Computed values

triclinic Cd3Hg3S2Se4 in P1 / GAM / energy relative to the composition-weighted average of Cd3SSe2 and Hg3SSe2 in their Cc forms: -0.917 meV/atom